First-principles data

- Pb₆STe₅ (P-3m1): DFT (r2SCAN) (remark: doubtful) effective mass of electrons 0.19 m₀
- Cs₂HfBr₂Cl₃I (Fmm2): hybrid DFT (HSE06) (remark: doubtful) effective mass of electrons 1.58 m₀
- TiV₂ (I4/mmm), (110)-oriented surface, 8.6 Å film: r2SCAN+D3(BJ)-ATM calculated electronic band gap 0.00 eV
- HfTiSe₃Te (Pm), neutral missing Hf atom, 24-atom cell: r2SCAN+D3(BJ) (remark: doubtful: the cell, or its vacuum, may be too small for this result) average outward displacement of the defect's nearest neighbors -0.002 angstrom, largest displacement magnitude among host-lattice atoms 0.536 angstrom
- Y₃RuAl₃Sn₂ (P31m): rMS-RPBEl DOS near EF (about ±0.4 eV) 0.359 states/eV per atom
- HgZn₂CdS₄ (Pm): hybrid DFT (HSE06) calculated electronic band gap 1.77 eV
- CaGa₂SiN₄ (I-42m), (100)-oriented surface, 4.9 Å film: DFT (LDA) ionization potential 5.08 eV
- InGaAl₃P₅ (Imm2), (100)-oriented surface, 7.8 Å film: optPBE-vdW E_vac − E_CBM 4.32 eV
- Sr₂Mg₆Zn₃ (P-62m), (10-10)-oriented surface, 14.7 Å film: DFT (r2SCAN) ⟨dNN⟩ 2.855 angstrom, film thickness measured between the outermost atomic centers 12.80 angstrom, shortest interatomic distance 2.646 angstrom
- LaRuPdSi2 (I-4m2): DFT (r2SCAN) DOS near EF (about ±0.2 eV) 0.492 states/eV per atom
- Cd₄MnSe₄Te (I-4), I at the Te position, 1 in 4: HISS (remark: doubtful: the k-mesh, or the interpolation on it, may be too coarse) total magnetization of the cell 21 μB
- WAlO₄ (C2/m), Re at the Al position, 1 in 8: r2SCAN+D3(BJ)-ATM (remark: doubtful) total magnetization of the cell 2.08 μB
- Ir3Ni (P-6m2), (11-20) surface, 8.1 Å film: DFT-PBEsol calculated electronic band gap 0.00 eV
- PbTe2 (Pa-3), neutral Te vacancy, 24-atom cell, Pb-rich: hybrid DFT (HSE06) (remark: doubtful: it includes the strain energy of another functional's geometry) E_form 0.48 eV
- SrPd₅Bi₂ (Immm), (001)-oriented surface, 5.7 Å film: hybrid DFT (HSE06) calculated electronic band gap 0.00 eV
- Hf₅VC₂N₄ (P3m1), neutral antisite Hf on the vanadium sublattice, 48-atom cell, from the pure elements: r2SCAN+D3(BJ)-ATM (remark: doubtful: it includes the strain energy of another functional's geometry) E_form -1.72 eV
- alpha-SnO (P4/nmm), Pb substituting for Sn, 1 in 16: r2SCAN+rVV10+SOC DOS near EF (about ±0.4 eV) 0.039 states/eV per atom
- ScHfGa₆ (P4/mmm), neutral missing Ga atom (next to 8 Ga, 2 Hf and 2 Sc), 32-atom cell: DFT (r2SCAN) (remark: doubtful) DOS near EF (about ±0.4 eV) 0.303 states/eV per atom
- Cu₂GeS₂Se (Imm2), (010)-oriented surface, 5.6 Å film: r2SCAN+D3(BJ) ionization potential 4.97 eV
- InSnSb (P3m1): rVV10 DOS near EF (about ±0.4 eV) 0.404 states/eV per atom
- ZrPd4Al3 (R-3m): HSEsol calculated electronic band gap 0.00 eV
- CuZn2GaTe4 (I-42m), Bi substituting for Te, 1 in 16: hybrid DFT (HSE06) energy of substitution 1.95 eV
- HfTi₂Se, (110)-oriented film, about 10 Å thick (on the ordered crystal's own axes), with Mo for the outermost Ti: PBEsol+DMFT calculated electronic band gap 0.00 eV
- LaRhSn₃ (I4mm): DFT-PBEsol volume 24.5 Å³/atom